compound	space group	case	method	result
cadmium mercury zinc telluride CdHg2ZnTe4	I-4, #82	biaxially strained by +0.8% in the (001) plane	hybrid DFT (HSE06)	calculated smallest valence-to-conduction band gap at the same k-point 0.761 eV; strain energy per atom 0.567 meV/atom; direction-averaged in-plane stress σip (positive for tension) 0.372 GPa
Ta2NbW5 intermetallic	Fmm2, #42	-	DFT (r2SCAN)	DOS within ~0.4 eV of EF 0.527 states/eV per atom; E − E(I4/mmm ordering) 7.092 meV/atom
Zr5NiZn4	P4/mmm	-0.8% biaxial strain in the (001) plane	DFT (r2SCAN)	strain energy per atom 0.578 meV/atom; direction-averaged in-plane stress σip (positive for tension) -0.759 GPa
cesium iron fluoride Cs2FeF6	P-3m1, #164	spin polarization neglected	AM05	DOS within ~0.4 eV of EF 0.927 states/eV per atom
Li2SiO3	Cmc21, #36	[010] axis strained uniaxially by +3.6%	AM05	strain energy per atom 4.093 meV/atom; σ_uniaxial (tensile > 0) 3.459 GPa
tetragonal scheelite BiVO4	I41/a	-3% uniaxial strain along [001], other dimensions held	DFT (r2SCAN)	reciprocal of the direction-averaged inverse hole effective mass 1.079 mₑ; strain energy per atom 7.141 meV/atom; σ_uniaxial (tensile > 0) -6.213 GPa
cesium sodium chloride CsNa4Cl5	Immm, #71	-	r2SCANh	calculated smallest valence-to-conduction band gap at the same k-point 5.997 eV
Ti3TaCo4Al4	Pmm2	-	DFT (r2SCAN)	atomic volume 13.6 Å³ per atom
Ag7Pt2 intermetallic	I4/mmm, #139	-	DFT-PBEsol	heat of formation 0.01 eV per atom
Lu4FeZn3	P4/mmm	-	hybrid DFT (HSE06)	DOS within ~0.2 eV of EF 0.528 states/eV per atom
β-Bi2O3	-	-	DFT (r2SCAN)	electron effective mass m* 0.34 mₑ
MnP-type IrSi	Pnma	+1.5% biaxial strain in the (001) plane, other dimensions held	DFT-PBEsol	DOS within ~0.2 eV of EF 0.463 states/eV per atom; strain energy per atom 10.07 meV/atom; direction-averaged in-plane stress σip (positive for tension) 7.469 GPa